DFT results

| formula | symmetry | method | mean atomic volume [A^3/atom] |
|---|---|---|---|
| SrY2S3 | Immm | r2SCAN-L | 22.6 |